First-principles data

- a-InGaZnO4 at a low density of 5.53 g/cm³, O atom (bonded to 1 Ga and 2 Zn; 3.28 Å from the defect) at an O vacancy (charge +2; the missing O was bonded to 1 Ga and 2 Zn; nearest metals Zn at 2.2 Å, Ga at 2.3 Å, Zn at 2.5 Å, Zn at 3.1 Å and Ga at 3.7 Å): r²SCAN (remark: such values missed their lab check; a learned potential made the glass) ¹⁷O NMR quadrupolar coupling parameter C_Q 4.99 MHz, asymmetry η_Q of the quadrupole coupling tensor 0.59